DFT results

Calculations on RhLiSe₂ [R3m, no. 160] with PBEsol yield a formation enthalpy of -0.70 eV/atom.